First-principles data

| formula | space group | functional | volume [Å3/atom] |
|---|---|---|---|
| cubic Ni$_{2}$BeSi | Fm$\bar{3}$m | PBEsol | 9.8 |